Calculated properties

the reactant complex of the gas-phase protolysis RuO(NH2)F3 + NH3 → RuO(NH2)2F2 + HF (singlet) was studied in ωB97X-D3(BJ), where its d(Ru–F) for the bond broken by the reaction equals 1.90 Å, its Ru-F Mayer bond order (bond broken by the reaction) equals 0.73, its d(H–N) for the bond broken by the reaction equals 1.02 Å, its H-N Mayer bond order (bond broken by the reaction) equals 0.97, its Ru–N distance (bond formed in the reaction) equals 2.21 Å and its Ru-N Mayer bond order (bond formed by the reaction) equals 0.46.

the initial complex of RuF5 with SiCl4 on the gas-phase ligand-exchange pathway to RuClF4 + SiCl3F (S = 3/2) was studied in ωB97X-D3(BJ), where its d(Ru–F) for the bond broken by the reaction equals 1.84 Å, its Ru-F Mayer bond order (bond broken by the reaction) equals 0.82, its d(Si–Cl) for the bond broken by the reaction equals 2.10 Å, its Si-Cl Mayer bond order (bond broken by the reaction) equals 0.95, its Ru–Cl distance (bond formed in the reaction) equals 2.52 Å and its Ru-Cl Mayer bond order (bond formed by the reaction) equals 0.49.

Within ωB97X-D3(BJ), the pre-reactive complex for the protonolysis reaction Ru(CH3O)F4 + CH3OH → Ru(CH3O)2F3 + HF in the gas phase (S = 3/2) is found to have a d(Ru–F) for the bond broken by the reaction of 1.86 Å, a Ru-F Mayer bond order (bond broken by the reaction) of 0.80, a d(H–O) for the bond broken by the reaction of 0.97 Å, a H-O Mayer bond order (bond broken by the reaction) of 0.93, a Ru–O distance (bond formed in the reaction) of 2.13 Å and a Ru-O Mayer bond order (bond formed by the reaction) of 0.39.